Calculated properties

r2SCAN+rVV10 run on ZrCl4/hydroxylated α-Al2O3(0001), bridging OH density 15.3 nm⁻², associative (non-dissociative) adsorption at 0.73 nm⁻² finished: shortest Zr-O bond length between adsorbate and surface = 2.23 Å, shortest hydrogen bond donated by surface O-H groups, H···Cl distance = 2.20 Å, largest Zr-Cl bond length change upon adsorption = 0.231 Å
r2SCAN molecular dynamics run on bare (-111)-oriented monoclinic HfO2 surface, one impact of a neutral 25 eV Cl atom, incident along the normal, aimed at a point 0.1 Å from the highest Hf atom, on a line that passes 1.69 Å from O at the top and 0.10 Å from Hf 0.9 Å below the top, slab at 0 K (remark: not checked against measurements; one trajectory, not a mean) finished: kinetic energy E_k of Cl after scattering from the surface = 10.21 eV, ratio of outgoing to incoming kinetic energy for scattered chlorine = 40.8 %, exit angle of the scattered Cl from the surface normal = 9 degrees, scattering angle of reflected Cl relative to the incident direction = 171 degrees
transition-state theory on HSE06-D3(BJ)//r2SCAN+rVV10 run on methylated a-SiO2 (SiOCH model) with 2.8 Si-CH3 and 1.4 OH per nm², reaction [C2H3O2]* + Ru(EtCp)(NC4H4) → EtCp* + [C2H3O2]Ru(NC4H4) (Ru(EtCp)(NC4H4) = (ethylcyclopentadienyl)(pyrrolyl)ruthenium) at a full inhibitor layer of acetic acid (bound by AcOH + OH* → C2H3O2* + H2O; 0.7 per nm²), 1.45 nm² periodic slab, gas held at 10 Pa (remark: not checked against measurements; a higher saddle may lie on the way; from a constrained structure, not a true saddle; one patch of a glass that a learned potential made; the constraint may raise the top; the slab may have a lower form; with estimated vibrations) finished: log10(k/s⁻¹) from the adsorbed state at 250 °C = -26.5
r2SCAN with a full core hole run on amorphous In-Ga-Zn oxide (In:Ga:Zn = 1:1:4), O atom (neighbours Zn at 1.99 Å (which has 4 O), Zn at 2.01 Å (4 O), Zn at 2.11 Å (4 O), In at 2.18 Å (6 O)), defect-free, quenched sample 4, 1 eV broadening, energy scale calibrated to ZnO's measured peak (remark: such values missed their lab check; a learned potential made the glass) finished: O K-edge onset energy (σ = 0.25 Mb) = 531.93 eV, center of gravity of the O K-edge absorption from 528 to 548 eV = 538.21 eV, O K-edge XAS peak position (1st of 2 peaks) = 534.8 eV, O K-edge absorption peak energy (2nd of 2 peaks) = 543.9 eV
r2SCAN + SOC run on HgPd [P213, No. 198], relaxed using the r2SCAN functional finished: ρ₀ × λ, isotropic constant electron mean free path = 13.9 ×10⁻¹⁶ Ω m²
r2SCAN-D4//ωB97X-D3(BJ) run on dissociative electron attachment to gas-phase BH2(vinyl) yielding C2H3⁻ and neutral BH2 (remark: not checked against measurements) finished: thermodynamic energy threshold E_thr at 0 K = 4.23 eV
r2SCAN ΔSCF on r2SCAN+rVV10 geometries run on Ru(0001)-p(2×2)-O (θ = 1/4, hcp sites), surface Ru atom (bonded to O and 9 Ru, and to Cl of the adsorbate; 1.1 Å below the adsorbate-free surface's top heavy atom; one of 2 alike) beside intact adsorbed TaCl5, areal coverage of 0.99 per square nanometer (remark: its lab check passed, but had no case like this) finished: binding energy E_b of the ruthenium 3d5/2 level with respect to the Fermi energy after calibration to one experimental line = 280.13 eV, E_B(Ru 3d5/2) − E_B(substrate Ru 3d5/2) = 0.14 eV, Ru 3d5/2 core-level shift excluding final-state screening, relative to the same line of the substrate = 0.20 eV, final-state contribution to the Ru 3d5/2 core-level shift relative to the substrate peak = -0.06 eV
HSE06 run on polar orthorhombic (Pca21) Hf0.5Zr0.5O2 with Lu on 3.12% of the cation sites and Ta on 3.12% of the cation sites, stress-free, one quasi-random Hf15Zr15LuTaO64 cell, single domain, axis 1 the long one and 3 along the polarization as counted from fluorite (remark: not checked against measurements) finished: piezoelectric strain coefficient d33 = -1.7 pm/V, piezoelectric strain coefficient d31 = -4.6 pm/V, piezoelectric strain coefficient d32 = -1.8 pm/V, piezoelectric strain coefficient d15 = -3.9 pm/V, piezoelectric strain coefficient d24 = 6.3 pm/V, substrate-clamped piezoelectric response d33,f along c = -3.40 pm/V
ωB97M-V//ωB97X-D3(BJ) run on ion-pair production in the gas phase (e + AsF3 → AsF2⁺ + F⁻ + e) (remark: not checked against measurements) finished: thermodynamic energy threshold E_thr at 0 K = 10.64 eV
rev-vdW-DF2 run on splitting of chemisorbed CH2CHC into adsorbed CHCHC and a hydrogen adatom on Al-terminated RuAl(100) finished: length of the breaking C-H bond in the transition state = 1.56 Å, ν_imag of the transition state (magnitude, slab frozen) = 1189 1/cm, q_Bader(ads) at the TS = -2.46 e, zero-point energy contribution to the forward activation barrier = -0.16 eV
harmonic transition-state theory on RPBE//rev-vdW-DF2 run on TiI4(ads) → TiI3(ads) + I(ads) on TiN(100) with mixed N/Ti termination (remark: DFT didn't follow the whole path) finished: 300 °C reverse rate constant per site at unit coverages, log10(k/s⁻¹) = 2.7, log10 of the reactive sticking coefficient at 300 °C = -1.1
r2SCAN run on amorphous oxide of In and Ga in the atomic ratio 2:1, In atom (neighbours O at 2.07, 2.10, 2.18, 2.24 and 2.26 Å; nearest metal Ga at 3.08 Å; 3.68 Å from the defect) at interstitial H (charge +1; as a hydroxyl; nearest metals Ga at 2.3 Å, Ga at 2.5 Å, In at 2.7 Å, In at 3.1 Å and In at 3.3 Å) (remark: not checked against measurements; a learned potential made the glass; includes a lasting rearrangement of the glass; without the cell's charged background, about 0.2 eV higher per unit of positive charge; with the core hole its sign may differ) finished: In 1s binding energy shift without final-state effects, relative to the In average in the defect-free film = 0.44 eV, initial-state ΔBE(In 1s) vs. the same atom without the defect = 0.30 eV